## rhombohedral Sr-Cu-Ga compound Sr$_{2}$CuGa in R3m, no. 160
r2SCAN, for the best-conducting or the mean polarisation results
remark: above a zero of ε1 at 3.66 eV that is too damped to count
lowest plasmon energy ħω_p (highest-conductivity or averaged polarization): 10.06 eV